[DFT-LDA] K2NbCl2Br4 (space group C2/m), (001) surface, 5.9 Å film (remark: doubtful): work function = 4.50 eV
[HSE06 hybrid DFT] Hf5ZrTi2N4 (space group P1): density of states within about 0.4 eV of the Fermi level = 0.340 states/eV per atom
[MGGAC] ZrTaCr2O8 (space group Cmmm), neutral vacant Cr site, supercell of 24 atoms: density of states within about 0.4 eV of the Fermi level = 0.214 states/eV per atom, spin polarisation near the Fermi level = 98.69 %, net spin moment of the cell = 4 μB, largest spin moment on one atom = 2.446 μB
[PET-MAD-S 1.6 (machine-learned potential)] HfPd3(0001) slab (space group R-3m), film thickness 11.5 Å: surface energy = 1.80 J/m2
[DFT (PBEsol)] Ag4Si (space group P-421c), (001) surface, 8.6 Å film: mean distance to the nearest neighbour = 2.521 Å, distance between the film's outermost nuclei = 7.026 Å, shortest distance between two atoms = 2.488 Å
[HSE06 hybrid DFT] Ba2Zn2O2SeTe (space group P3m1): volume = 24.6 Å³/atom
[mBEEF] Fe3Co4NiB4 (space group Amm2), Cu at the Co position (next to 4 B, 2 Co and 9 Fe), substitution level 1/12 (remark: doubtful: it includes the strain energy of another functional's geometry): substitution energy = 0.85 eV
[DFT (PBEsol)] PbHgZnS3 (space group C2): formation energy = -0.39 eV/atom